Calculated properties

- La2MoSbSe2 (space group P-4m2, No. 115): MACE-MPA-0 (machine-learned potential) (remark: without LO-TO splitting) highest Γ-point phonon frequency 151 1/cm